First-principles data

HSE06 hybrid DFT gives KMgSb [P4/nmm, No. 129] a theoretical direct band gap of 1.89 eV.
r2SCAN+rVV10 predicts that K2AuBi [Cmcm] has a ΔH_f of -0.49 eV atom⁻¹.
r2SCAN meta-GGA predicts that Ta4Os [R-3m] has a magnetic moment of 0.00 μB per atom.
As measured, MgCl2 (R-3m) has a density of 2320 kg/m³ (hexagonal, 298 K) and a cohesive energy of 246.88 kcal/mol (single crystal, atomization enthalpy at 298.15 K). r2SCAN+rVV10 gives CdCl2-type magnesium chloride a density ρ of 2.38 g/cc and a cohesive energy per atom of 3.71 eV atom⁻¹.
r2SCAN meta-GGA predicts that the (310) surface plane of U2Al [C2/m, No. 12] has an electron work function of 3.61 eV.
r2SCAN meta-GGA gives Cu2SiTe3 [Cc, No. 9] a volume of 26.0 Å3/atom.
r2SCAN meta-GGA predicts that the (110) surface plane of Ta3Tc [P4/mmm, No. 123] has a surface energy of 2.98 J m⁻².
r2SCAN+rVV10 gives Sr2Cu2CoO2Se2 [I4/mmm, No. 139] a magnetic moment of 0.00 μB per atom.
r2SCAN meta-GGA predicts that Y20CoSi11 [Amm2, No. 38] has a ΔH_f of -0.70 eV atom⁻¹.
r2SCAN meta-GGA gives the (010) surface plane of Ti3MoNi [Cmcm, No. 63] (remark: on (010), next to Ti) a r2SCAN dissociative adsorption energy of H2O (adjacent fragments) of -3.21 eV.
HSE06 hybrid DFT gives gallium vanadate [P2/c, No. 13] a volume of 9.6 Å3/atom.
r2SCAN+rVV10 predicts that the (10-10) surface plane of ordered Sc4.5In1.5N [P-3m1, No. 164] has a surface energy of 1.62 J m⁻².
r2SCAN+rVV10 predicts that strontium yttrium tantalate [P21/c, No. 14] has an elastic shear modulus of 81 GPa and an elastic modulus of 206 GPa.
the study of doping limits (r2SCAN, against HSE06's band edges) predicts that ZnAlON [P3m1, No. 156] has a p-type doping limit above the VBM of 2.37 eV.
r2SCAN+rVV10 predicts that RaCu2BiSb [P4/nmm] has a magnetic moment of 0.00 μB per atom.
r2SCAN meta-GGA predicts that the (210) surface plane of cubic spinel zinc indate has a surface energy of 1.34 J m⁻².
In experiments on CaCO3 (Pnma), the shear modulus is 38.8 GPa (aragonite, isotropic polycrystal average) and the Young's modulus is 92.6 GPa (aragonite). r2SCAN+rVV10 gives aragonite CaCO3 [Pnma] an elastic shear modulus of 41 GPa and an elastic modulus of 105 GPa.
r2SCAN meta-GGA gives NaCaLuF6 [Imm2, No. 44] a volume of 12.9 Å3/atom.
r2SCAN+rVV10 gives Sr2Ta5O9 [P4/mmm, No. 123] a theoretical band gap of 0.00 eV.
r2SCAN+rVV10 predicts that the (21-31) surface plane of SrAl5 [P6/mmm, No. 191] has a surface energy of 0.99 J m⁻².
r2SCAN meta-GGA gives Zn2GaO2N [Cmc21, No. 36] a K_0 of 160 GPa.
r2SCAN+rVV10 gives AgSn2Se3 [C2/m, No. 12] a magnetic moment of 0.00 μB per atom.
HSE06 hybrid DFT gives CuCdAlTe3 [Cm] a theoretical direct band gap of 1.52 eV and a theoretical SOC-corrected band gap of 1.36 eV.
r2SCAN+rVV10 gives Cd4SiS6 [Cc] a magnetic moment of 0.00 μB per atom.
HSE06 hybrid DFT predicts that Mg2InCr3S8 [R-3m, No. 166] has a theoretical band gap of 2.69 eV.
r2SCAN meta-GGA predicts that AgSc16Mo7O48 [Fmmm, No. 69] has a density ρ of 4.46 g/cc, an energy above the convex hull of competing phases of 95 meV atom⁻¹, a cohesive energy per atom of 6.27 eV atom⁻¹ and a D(E_F) of 0.12 per eV per atom.
r2SCAN meta-GGA predicts that CaAgZn [C2/m, No. 12] has a magnetic moment of 0.00 μB per atom.
r2SCAN meta-GGA predicts that MgNi5As2 [Immm, No. 71] has a surface energy of the most stable facet and termination of 1.08 J m⁻².
r2SCAN+rVV10 predicts that Ta2VS6 [Cm, No. 8] has a largest atom-resolved magnetic moment of 1.41 Bohr magnetons, a magnetization of 0.00 T and a min(E_non-FM) − E_FM of -40 meV per magnetic atom.
a search for hops corrected in HSE06 (with a learned potential, which alone relaxed some or all structures) predicts that CsPaO3 [Pm-3m, No. 221] (ion: Cu, by: interstitial, directions: 1) has a HSE06 diffusion barrier for interstitial copper along the most favourable path of 1.245 eV.
r2SCAN meta-GGA gives rock-salt ytterbium monoxide a density ρ of 11.56 g/cc, an energy above the convex hull of competing phases of -152 meV atom⁻¹ and a cohesive energy per atom of 5.61 eV atom⁻¹.
r2SCAN meta-GGA predicts that the (11-20) surface of BaInBi [P3m1] (remark: on (11−20), next to Ba and In) has an activation barrier E_a for CO2(ads) dissociation calculated with the r2SCAN functional of 1.14 eV, a r2SCAN activation energy for CO2 dissociation from the gas phase of 0.36 eV and a transition-state energy E_TS for dissociative adsorption of CO2 (r²SCAN) of 0.36 eV.